Simulation summary

InGaZnO₄ (amorphous, low density, 5.24 g/cm³), H atom (of a hydroxyl; nearest O at 0.988 and 1.91 Å; its O has Zn at 2.01 Å (which has 4 O), Zn at 2.10 Å (4 O), Zn at 2.19 Å (4 O)) at interstitial H (charge -1; as a hydroxyl; nearest metals Zn at 2.4 Å, Zn at 2.5 Å, Zn at 2.6 Å, In at 3.1 Å and Ga at 3.3 Å) by LAK on r2SCAN geometries (remark: such values missed their lab check, which had only other elements; a learned potential made the glass; metals trap two of the electrons, and in HSE06 such forms are almost never as stable as charge +1; includes a lasting rearrangement of the glass) => ²H NMR quadrupolar coupling parameter C_Q 0.229 MHz, EFG asymmetry parameter η 0.06